DFT results

CsAs4O6F (C2/m, no. 12) by HSE06+D3 => computed minimum direct band gap 4.60 eV, density 4.33 g/cm³
TaCaSbO6 (P312, no. 149) by hybrid DFT (HSE06) => computed minimum direct band gap 4.91 eV
Lu2CaO4 (Cmcm, no. 63) by DFT (r2SCAN) => computed minimum direct band gap 3.69 eV
Cs2TiI6 (cesium hexaiodotitanate) (Fm-3m, no. 225) by hybrid DFT (HSE06) => computed minimum direct band gap 1.82 eV
Na2PbF6 (sodium hexafluoroplumbate(IV)) (P-31m, no. 162) by hybrid DFT (HSE06) => computed minimum direct band gap 5.72 eV
Sm2Pr2O4Se3 (Amm2, no. 38) by hybrid DFT (HSE06) (remark: 4f levels left out) => computed minimum direct band gap 2.23 eV
GaS (gallium monosulfide) (R3m, no. 160) by HSE06+D3 => computed minimum direct band gap 2.71 eV, density 4.06 g/cm³, formation energy with respect to competing phases -86 meV atom⁻¹; vs lab value: GaS (P63/mmc): smallest direct gap = 2.83 eV (single crystal, 298 K, E0 reflection peak at zone centre, possibly excitonic, same for both polarizations), density = 3.86 g/cm³ (298 K)
CdSrI3 (R-3, no. 148) by HSE06+D3 => computed minimum direct band gap 2.39 eV, density 4.87 g/cm³, formation energy with respect to competing phases 127 meV atom⁻¹
PtS6Cl2 (P21/c, no. 14) by hybrid DFT (HSE06) => computed minimum direct band gap 2.85 eV
FeLaH7 (R3m, no. 160) by hybrid DFT (HSE06) => computed minimum direct band gap 3.53 eV
AlWO4F (C2/c) by hybrid DFT (HSE06) => computed minimum direct band gap 6.17 eV
IrPS (Pca21, no. 29) by DFT (r2SCAN) => computed minimum direct band gap 2.68 eV
ThCs2I6 (Fm-3m, no. 225) by hybrid DFT (HSE06) => computed minimum direct band gap 3.83 eV
RbIF (I4/mmm, no. 139) by hybrid DFT (HSE06) => computed minimum direct band gap 2.56 eV
Ca5Sb3Cl (P63/mcm, no. 193) by DFT (r2SCAN) => computed minimum direct band gap 0.23 eV
chalcopyrite cadmium silicon diarsenide by hybrid DFT (HSE06) => computed minimum direct band gap 1.43 eV; vs lab value: band gap = 1.6 eV